Computed values

* Rb₃LaV₂O₈ (rubidium lanthanum vanadium oxide) (space group P2₁/m): r²SCAN field gradient Vzz (La) -14.9 ×10²¹ V/m², field gradient's asymmetry (La) 0.21, quadrupole coupling size (La) 74.3 MHz, highest NQR line (La) 15.8 MHz
* YAu3Al3 (space group P21/m): r²SCAN field gradient Vzz (Y) 4.98 ×10²¹ V/m², field gradient's asymmetry (Y) 0.82
* CaYCu₄Si₄ (calcium yttrium copper silicide) (space group P4/mmm): r²SCAN field gradient Vzz (Ca) 0.41 ×10²¹ V/m², field gradient's asymmetry (Ca) 0.00, quadrupole coupling size (Ca) 0.408 MHz, highest NQR line (Ca) 0.087 MHz, field gradient Vzz (Y) 1.74 ×10²¹ V/m², field gradient's asymmetry (Y) 0.00
* C₆H₁₅F₄NS (space group P1̄): r²SCAN+rVV10 field gradient Vzz (N) -5.93 ×10²¹ V/m², field gradient's asymmetry (N) 0.02, quadrupole coupling size (N) 2.93 MHz, highest NQR line (N) 2.22 MHz, field gradient Vzz (S) -13.4 ×10²¹ V/m², field gradient's asymmetry (S) 0.20
* Li4AlTcO6 (space group C2): r²SCAN field gradient Vzz (Al) 0.79 ×10²¹ V/m², field gradient's asymmetry (Al) 0.35, quadrupole coupling size (Al) 2.80 MHz, highest NQR line (Al) 0.820 MHz, field gradient Vzz (Tc) -11.0 ×10²¹ V/m², field gradient's asymmetry (Tc) 0.45
* MoCoZn₂ intermetallic (space group P4mm): r²SCAN field gradient Vzz (Mo) 5.08 ×10²¹ V/m², field gradient's asymmetry (Mo) 0.00, quadrupole coupling size (Mo) 2.70 MHz, highest NQR line (Mo) 0.811 MHz, field gradient Vzz (Co) 2.02 ×10²¹ V/m², field gradient's asymmetry (Co) 0.00
* Rb₂MnAlSe₄ (rubidium manganese aluminum selenide) (space group Fddd): r²SCAN+rVV10 field gradient Vzz (Rb) 3.18 ×10²¹ V/m², field gradient's asymmetry (Rb) 0.45, quadrupole coupling size (Rb) 10.2 MHz, highest NQR line (Rb) 5.30 MHz, field gradient Vzz (Mn) 0.50 ×10²¹ V/m², field gradient's asymmetry (Mn) 0.69
* ZrTe₃O₈ (space group Ia3̄): r²SCAN field gradient Vzz (Zr) -0.194 ×10²¹ V/m², field gradient's asymmetry (Zr) 0.00, quadrupole coupling size (Zr) 0.825 MHz, highest NQR line (Zr) 0.248 MHz, field gradient Vzz (Te) -51.0 ×10²¹ V/m², field gradient's asymmetry (Te) 0.54
* Gd₂CoSn₄ intermetallic (space group Amm2): r²SCAN field gradient Vzz (Co) -2.65 ×10²¹ V/m², field gradient's asymmetry (Co) 0.85, quadrupole coupling size (Co) 27.0 MHz, highest NQR line (Co) 5.32 MHz
* Sr₅AuP (strontium gold phosphide) (space group P2₁/m): r²SCAN field gradient Vzz (P) -1.44 ×10²¹ V/m², field gradient's asymmetry (P) 0.63
* Eu2Ti2O7 (space group Fd-3m): r²SCAN field gradient Vzz (Ti) 3.60 ×10²¹ V/m², field gradient's asymmetry (Ti) 0.00, quadrupole coupling size (Ti) 21.5 MHz, highest NQR line (Ti) 4.61 MHz
* YCrC₂ (yttrium chromium carbide) (space group P6₃/mmc): r²SCAN field gradient Vzz (Y) -3.24 ×10²¹ V/m², field gradient's asymmetry (Y) 0.00, field gradient Vzz (Cr) -5.16 ×10²¹ V/m², field gradient's asymmetry (Cr) 0.25, quadrupole coupling size (Cr) 18.7 MHz, highest NQR line (Cr) 9.44 MHz
* ScPdGa3 (space group Pm-3m): r²SCAN field gradient Vzz (Sc) 3.24 ×10²¹ V/m², field gradient's asymmetry (Sc) 0.00, quadrupole coupling size (Sc) 17.2 MHz, highest NQR line (Sc) 3.69 MHz, field gradient Vzz (Pd) 2.64 ×10²¹ V/m², field gradient's asymmetry (Pd) 0.00
* Ba3Rh7In2 (space group R-3m): r²SCAN field gradient Vzz (In) -19.7 ×10²¹ V/m², field gradient's asymmetry (In) 0.00, quadrupole coupling size (In) 368 MHz, highest NQR line (In) 61.3 MHz
* La₂Ag₂O₂SeS (space group P4mm): r²SCAN field gradient Vzz (Ag) 1.55 ×10²¹ V/m², field gradient's asymmetry (Ag) 0.94, field gradient Vzz (O) 0.39 ×10²¹ V/m², field gradient's asymmetry (O) 0.77, quadrupole coupling size (O) 0.244 MHz, highest NQR line (O) 0.067 MHz
* bandylite (Cu[B(OH)₄]Cl): r²SCAN+U field gradient Vzz (O) -13.6 ×10²¹ V/m², field gradient's asymmetry (O) 0.60, quadrupole coupling size (O) 8.41 MHz, highest NQR line (O) 2.38 MHz, field gradient Vzz (Cl) 1.46 ×10²¹ V/m², field gradient's asymmetry (Cl) 0.00